Computed values

1. Sc12Co6Al in Im-3, no. 204, (111) facet: r2SCAN surface energy 1.5 J/m²